We ran harmonic transition-state theory on rev-vdW-DF2 on the reaction Ru(Me-amd)2(CO)2* + H* → Ru(Me-amd)(CO)2* + HMe-amd* on Ru(10-15) (HMe-amd: N,N'-dimethylacetamidine, Me-amd: N,N'-dimethylacetamidinate) (remark: this method missed its lab check on barriers; a lower path, on which other bonds change too, may exist; only an estimate, as no saddle converged; further bonds break past the saddle) and found that its log10 of the forward rate constant in s⁻¹ (200 °C, per site at unit coverages) is 1.3, its log10 of the forward rate constant in s⁻¹ (300 °C, per site at unit coverages) is 3.5, its log10 of the forward rate constant in s⁻¹ (400 °C, per site at unit coverages) is 5.1 and its log10 of the backward rate constant in s⁻¹ (300 °C, per site at unit coverages) is -7.1.